| Compound | Space group | Functional | Effective density of states in the valence band at 300 K [cm^-3] | Spacing between the uppermost valence band and the next one of like spin [eV] | ΔE to VB top of opposite spin [eV] |
|---|---|---|---|---|---|
| GdY3(PO4)4 | Cm | r²SCAN | 2.1e+20 | 0.01 | 0.00 |